Simulation summary

formula & symmetry & case & functional & result \\
\hline
anticotunnite Li2O & - & - & LAK & median photon energy of the optical transitions 10.67 eV \\
SrPbHf2O6 & Pmma & Pmma order with 33% unlike pairs & DFT-r2SCAN & median photon energy of the optical transitions 7.663 eV; ΔE relative to the Imm2 configuration 0.037 meV atom⁻¹ \\
ordered In0.5Ga0.25Al0.25N & No. 38 & +0.5% uniaxial strain along [100] & AK13 & median photon energy of the optical transitions 7.208 eV \\
PbGe2SSe2 & Imm2 & - & WC & median photon energy of the optical transitions 2.429 eV \\